Calculated properties

## PtTe (R$\bar{3}$m, no. 166), P$_\text{Te}$, under +1% of biaxial strain in the (0001) plane, 1 in 14
PBEsol results
lattice constant a: 4.002 Å
lattice constant c: 19.55 Å
mean distance from the doped site to its 3 nearest neighbours: 2.289 Å
change in volume per atom: -0.345 %